DFT results

compound; symmetry; theory; result
CuFeHf₄; No. 123; r2SCAN; maximum local spin magnetic moment μ_spin within a sphere 1.37 Bohr magnetons
ScOsO4; P21/c; r2SCAN; "maximum local spin magnetic moment μ_spin within a sphere 1.18 Bohr magnetons; min E(other magnetic orders) − min E(altermagnetic orders) -13 meV per magnetic atom"
CuLa₄O₇; No. 12; r2SCAN; maximum local spin magnetic moment μ_spin within a sphere 0.45 Bohr magnetons
NpSc₃Rb₃S₈; No. 166; r2SCAN+rVV10; maximum local spin magnetic moment μ_spin within a sphere 2.91 Bohr magnetons
Mo₂SrBa₃O₉; No. 164; r2SCAN+U; maximum local spin magnetic moment μ_spin within a sphere 0.48 Bohr magnetons
NpPdKSe₃; No. 63; r2SCAN+rVV10; "maximum local spin magnetic moment μ_spin within a sphere 3.10 Bohr magnetons; min E(other magnetic orders) − min E(altermagnetic orders) -50 meV per magnetic atom"
MoNiPt4; P2/c; r2SCAN; maximum local spin magnetic moment μ_spin within a sphere 1.02 Bohr magnetons
AlTi₆Sb; No. 38; r2SCAN; maximum local spin magnetic moment μ_spin within a sphere 0.89 Bohr magnetons
ZnAuCoNb; No. 99; r2SCAN; maximum local spin magnetic moment μ_spin within a sphere 1.53 Bohr magnetons
GaPt₉V₂; No. 123; r2SCAN; maximum local spin magnetic moment μ_spin within a sphere 1.41 Bohr magnetons
Bi2CuMnO6; C2/m; r2SCAN+U; maximum local spin magnetic moment μ_spin within a sphere 2.60 Bohr magnetons
KFe₃H₂As₄O₁₆; No. 15; r2SCAN+U; "maximum local spin magnetic moment μ_spin within a sphere 4.01 Bohr magnetons; min E(other magnetic orders) − min E(altermagnetic orders) -7.1 meV per magnetic atom"
VGa₂Cl₈; No. 15; r2SCAN+U+rVV10; maximum local spin magnetic moment μ_spin within a sphere 2.49 Bohr magnetons
ZnCuBaF₇; No. 14; r2SCAN; "maximum local spin magnetic moment μ_spin within a sphere 1.20 Bohr magnetons; min E(other magnetic orders) − min E(altermagnetic orders) -2.2 meV per magnetic atom"
Li3U2ZrS6; C2/m; r2SCAN; maximum local spin magnetic moment μ_spin within a sphere 2.33 Bohr magnetons
ilmenite-type sodium manganese trichloride; -; r2SCAN+U; maximum local spin magnetic moment μ_spin within a sphere 4.50 Bohr magnetons